First-principles data

compound	space group	case	theory	remark	surface energy γ [J m⁻²]
tetragonal LaRuIrB2	I-4m2	(100) slab, thickness t = 5.9 Å	DFT-PBEsol	-	2.4
rhombohedral ordered Sn0.25Ge0.75Se0.75Te0.25	R3m	(11-20) slab, thickness t = 6.1 Å	DFT-r2SCAN	-	0.3
orthorhombic MnFe4Ni	Amm2	(010) slab, thickness t = 8.5 Å	DFT-PBEsol	-	2.7
Cu2CdGeSSe3	Cm	(010) surface, 12.0 Å film	PET-OMat-S (machine-learned potential)	-	0.4
monoclinic MgV2Se4	C2/m	(010) slab, thickness t = 6.8 Å	DFT-PBEsol	-	0.6
orthorhombic Pd7SnP2	Fmmm	(110) slab, thickness t = 7.9 Å	DFT-PBEsol	-	1.3
monoclinic Sr2AuIn3	Cm	(010) slab, thickness t = 7.3 Å	HSE12	doubtful: it includes the strain energy of another functional's geometry	0.8
monoclinic Sc5SbSe5	C2/m	(100) slab, thickness t = 11.5 Å	DFT-r2SCAN	-	1.3
trigonal In3AlN3P	P3m1	(11-20) slab, thickness t = 7.1 Å	DFT-r2SCAN	-	0.6
orthorhombic BaCu2Si	Pmmn	(010) slab, thickness t = 13.1 Å	vdW-DF3-opt2	-	1.0
monoclinic CsTaSBr4	C2	(100) slab, thickness t = 11.3 Å	DFT-PBEsol	-	0.0
CrCo5Al4	P4/mmm	(101) surface, 11.1 Å film	DFT-r2SCAN	doubtful: it includes the strain energy of another functional's geometry	2.9